DFT results

We ran GGA-PBEsol on a neutral silicon self-interstitial in ordered Sn₀.₂₅Si₀.₇₅ in #115 (32-atom cell) and found that its largest atomic shift in the host crystal is 0.082 Å.
We ran revPBE on a neutral Pb-on-Mg antisite in MgPbO2 in P4/nmm (32-atom cell, from the pure elements) (remark: doubtful: it includes the strain energy of another functional's geometry) and found that its formation energy is 4.7 eV.